[r2SCAN+rVV10 with independent particles and HSE06's gap, where absorption reaches 1 per μm] MgAl2SnS5 (space group P-3m1) (remark: by direct transitions alone, 0.84 eV above the indirect gap): absorption onset (α = 1 μm⁻¹) = 1.90 eV
[r²SCAN] tetragonal BiIn2Te (space group P4/mmm): bulk elastic modulus = 47 GPa
[r²SCAN] monoclinic CoAl5B6O18 (space group P2_1/c): shear modulus = 154 GPa, elastic modulus = 378 GPa
[r²SCAN] tetragonal Ti4N4F (space group I4/mmm): formation energy = -2.15 eV per atom
[r2SCANh] alpha-hafnium tungstate: formation energy = -2.66 eV per atom
[r²SCAN] tetragonal CuZr(110) slab (space group P4/nmm): E_surf = 1.71 J/m²
[phonons at Γ and the response to a field (r2SCAN)] orthorhombic ThBaTe3 (space group Pnma), temperature: 900, bands: hse06, carriers: holes, doping: 19: DC dielectric constant specified in the AMSET settings = 17.2, effective polar optical phonon energy ħω_po = 15 meV
[HSE06] TmWB4 (space group Pbam) (remark: 4f levels left out): theoretical smallest direct band-gap energy Eg,dir = 0.57 eV
[r²SCAN] rhombohedral Ti3O2 (space group R-3c), spin-orbit: if heavy: minimum over directions of the phonon-limited resistivity ρ at 300 K (r2SCAN, with SOC correction if any) = 60.52 μΩ cm, maximum-to-minimum directional resistivity ratio from r2SCAN with any spin-orbit coupling correction = 1.28, ρph(77 K) from Ziman's formula (r2SCAN, with any SOC correction) = 6.44 μΩ cm, temperature coefficient of the phonon-limited resistivity at 300 K (r2SCAN, with any spin-orbit correction) = 0.415 % per K, electron momentum relaxation time at 300 K (Drude model) = 21.6 fs, intraband plasma energy at the r2SCAN level = 1.79 eV
[r2SCAN+rVV10] monoclinic Bi2Al4InSb3(42-1) slab (space group C2): E_surf = 0.65 J/m²
[r²SCAN] YMg2Zr5CN7 (space group I4mm): optical transmission window width above the lowest-energy plasmon = 0.00 eV, energy width of the hyperbolic regime = 0.00 eV, C* (CIE L*C*h) = 20, lightness in CIE L*a*b* colour space = 43, a* = -5, color coordinate b* = -19
[HSE06] rhombohedral GaSbTe (space group R-3m): theoretical energy band gap = 0.26 eV